Computed values

| Compound | Symmetry | System | Theory | Remark | Surface energy [J/m^2] |
|---|---|---|---|---|---|
| Nb2Pd (100) | I4/mcm, tetragonal | 9.5 Å thick film | r²SCAN | - | 2.01 |
| HfMoSi4 (110) | P4/mmm, tetragonal | 4.5 Å thick film | TM | - | 2.15 |
| SrLaTeSe (11-20) | R3m, rhombohedral | 8.8 Å thick film | HSE | doubtful: it includes the strain energy of another functional's geometry | 0.72 |
| VIr2Al8 (001) | Immm, orthorhombic | 5.5 Å thick film | DFT-LDA | doubtful: it includes the strain energy of another functional's geometry | 2.37 |
| Bi2O2Se (100) | C2/c, monoclinic | 16.5 Å thick film | SevenNet-l3i5+D3(BJ) (machine-learned potential) | - | 0.49 |
| AgCu5 (010) | Amm2, orthorhombic | 6.6 Å thick film | HSE | doubtful: it includes the strain energy of another functional's geometry | 1.24 |
| MgLa2SiO6 (100) | I4/m, tetragonal | 8.0 Å thick film | GGA-PBEsol | - | 1.19 |
| Ni2In2Bi (11-20) | P3m1, trigonal | 8.8 Å thick film | GGA-PBEsol | - | 0.74 |
| Mg2Pd3Sn3 (11-20) | P6_3/mcm, hexagonal | 7.9 Å thick film | r²SCAN | - | 1.13 |
| Y3Sc7 (110) | C2/m, monoclinic | 9.0 Å thick film | HSE | doubtful: it includes the strain energy of another functional's geometry | 1.15 |
| V3Al (010) | Cmmm, orthorhombic | 8.5 Å thick film | WC | doubtful: it includes the strain energy of another functional's geometry | 2.08 |
| Nb2MoGe6 | C222 | (001) surface, 20.1 Å film | HSE | doubtful: it includes the strain energy of another functional's geometry | 1.81 |
| Y2Pt6P | R-3m | (0001) surface, 5.7 Å film | r2SCAN+SOC | doubtful: it includes the strain energy of another functional's geometry | 1.12 |
| Ir2Pt (001) | Cmcm, orthorhombic | 9.6 Å thick film | r2SCAN+rVV10 | - | 3.18 |
| Ag3Cu | P4/mmm | (110) surface, 6.0 Å film | HSE | doubtful: it includes the strain energy of another functional's geometry | 0.94 |
| MgCd2SSe2 (010) | Immm, orthorhombic | 11.0 Å thick film | BLYP | doubtful: it includes the strain energy of another functional's geometry | 0.09 |